Compound  Case  Theory  Remark  Result
[Ga(H2O)6]³⁺ + C2H3O2⁻ ⇌ [Ga(C2H3O2)(H2O)5]²⁺ + H2O in water  ligand, in any protonation state: acetate  ωB97M-V/SMD//B3LYP-D4 with 12 explicit outer waters  this method missed its lab check; the method's mean absolute error on like measurements is 1.8 log units; a structure keeps a stray imaginary mode  log K for binding at 25 °C 4.5; standard Gibbs free energy of reaction at 25 °C -26.0 kJ mol⁻¹
aqueous binding of C4H4O6²⁻ to [Ca(H2O)9]²⁺ yielding [Ca(C4H4O6)(H2O)5] + 4 H2O  ligand, in any protonation state: L-tartrate  PBE0-D3(BJ)/SMD//B3LYP-D4 with no outer waters  the same calculation in ωB97M-V/SMD missed its lab check; the method's mean absolute error on like measurements is 8.8 log units  log K for binding at 25 °C 10.6
[In(H2O)6]^3+ + C8H4O4^2- = [In(C8H5O4)(OH)(H2O)4]^+ + H2O (aqueous)  ligand, in any protonation state: phthalate  r²SCAN-D4/SMD//B3LYP-D4 with 12 explicit outer waters  the same calculation in ωB97M-V/SMD missed its lab check; the method's mean absolute error on like measurements is 1.9 log units  log K for binding at 25 °C 7.1
formation of [Co(C6H5O7)(H2O)3]⁻ from [Co(H2O)6]²⁺ and C6H5O7³⁻ with release of 3 H2O in aqueous solution  ligand, in any protonation state: citrate  PBE0-D3(BJ)/SMD//B3LYP-D4 with 12 explicit outer waters  the same calculation in ωB97M-V/SMD missed its lab check; the method's mean absolute error on like measurements is 2.2 log units  log K for binding at 25 °C 14.0
[Al(H2O)6]³⁺ + C3H6NO2⁻ ⇌ [Al(C3H7NO2)(OH)(H2O)4]²⁺ + H2O in water  ligand, in any protonation state: β-alaninate  r²SCAN-D4/SMD//B3LYP-D4 with 12 explicit outer waters  the same calculation in ωB97M-V/SMD missed its lab check; the method's mean absolute error on like measurements is 1.9 log units  log K for binding at 25 °C 5.4
reaction [ZrF5(H2O)]⁻ + F⁻ ⇌ [ZrF6]²⁻ + H2O in aqueous solution  -  r²SCAN-D4/SMD//B3LYP-D4 with no outer waters  the same calculation in ωB97M-V/SMD missed its lab check; the method's mean absolute error on like measurements is 8.8 log units  log K for binding at 25 °C 16.8
aqueous complex formation ([Sn(H2O)5]^2+ + NH2OH = [Sn(NH2OH)(H2O)5]^2+)  ligand, in any protonation state: hydroxylamine  PBE0-D3(BJ)/SMD//B3LYP-D4 with no outer waters  the same calculation in ωB97M-V/SMD missed its lab check; the method's mean absolute error on like measurements is 8.8 log units  log K for binding at 25 °C 3.9
displacement of 2 H2O from aqueous [Fe(H2O)6]³⁺ by one C5HF6O2⁻ anion to form [Fe(C5HF6O2)(H2O)4]²⁺  ligand, in any protonation state: hexafluoroacetylacetonate  ωB97M-V/C-PCM//B3LYP-D4 with no outer waters  the same calculation in ωB97M-V/SMD missed its lab check  log K for binding at 25 °C 17.6
complexation equilibrium Au(H2O)2⁺ + C6H5N3 = Au(C6H5N3)(H2O)⁺ + H2O in aqueous medium  ligand, in any protonation state: benzotriazole  r²SCAN-D4/SMD//B3LYP-D4 with 12 explicit outer waters  the same calculation in ωB97M-V/SMD missed its lab check; the method's mean absolute error on like measurements is 1.9 log units  log K for binding at 25 °C 9.2
ligand substitution reaction [Fe(NH3)3(H2O)3]³⁺ + NH3 → [Fe(NH3)4(H2O)2]³⁺ + H2O in water  -  PBE0-D3(BJ)/SMD//B3LYP-D4 with no outer waters  the same calculation in ωB97M-V/SMD missed its lab check; the method's mean absolute error on like measurements is 8.8 log units  log K for binding at 25 °C 5.2
[In(H2O)6]³⁺ + C2H3O2⁻ ⇌ [In(C2H3O2)(H2O)5]²⁺ + H2O in water  ligand, in any protonation state: acetate  ωB97M-V/SMD//B3LYP-D4 with 12 explicit outer waters  this method missed its lab check; the method's mean absolute error on like measurements is 1.8 log units  log K for binding at 25 °C 5.1; standard Gibbs free energy of reaction at 25 °C -29.1 kJ mol⁻¹
the aqueous equilibrium [Al(H2O)6]³⁺ + Cl⁻ ⇌ [AlCl(H2O)5]²⁺ + H2O  -  ωB97M-V/SMD//B3LYP-D4 with 12 explicit outer waters plus a DLPNO-CCSD(T) correction found without them  the same calculation in ωB97M-V/SMD missed its lab check; the method's mean absolute error on like measurements is 2.3 log units  log K for binding at 25 °C -3.2
aqueous equilibrium [Ce(H2O)9]⁴⁺ + C2H4NO2⁻ ⇌ [Ce(C2H5NO2)(OH)(H2O)5]³⁺ + 3 H2O  ligand, in any protonation state: glycinate  PBE0-D3(BJ)/SMD//B3LYP-D4 with 12 explicit outer waters  the same calculation in ωB97M-V/SMD missed its lab check; the method's mean absolute error on like measurements is 2.2 log units  log K for binding at 25 °C 15.8
ligand substitution [Co(H2O)6]²⁺ + C4H13N3 ⇄ [Co(C4H13N3)(H2O)3]²⁺ + 3 H2O in aqueous medium  ligand, in any protonation state: diethylenetriamine  PBE0-D3(BJ)/SMD//B3LYP-D4 with 12 explicit outer waters  the same calculation in ωB97M-V/SMD missed its lab check; the method's mean absolute error on like measurements is 2.2 log units  log K for binding at 25 °C 15.5
the aqueous equilibrium [LaF5]²⁻ + F⁻ ⇌ [LaF6]³⁻  -  LC-ωPBE-D3(BJ)/SMD//B3LYP-D4 with no outer waters  the same calculation in ωB97M-V/SMD missed its lab check; the method's mean absolute error on like measurements is 8.8 log units  log K for binding at 25 °C 3.9
formation of [Cu(C2H3N3)(H2O)2]⁺ from [Cu(H2O)4]⁺ and C2H3N3 in water with loss of 2 H2O  ligand, in any protonation state: 1,2,3-triazole  ωB97M-V/SMD//B3LYP-D4 with 12 explicit outer waters  this method missed its lab check; the method's mean absolute error on like measurements is 1.8 log units  log K for binding at 25 °C 3.6; standard Gibbs free energy of reaction at 25 °C -20.4 kJ mol⁻¹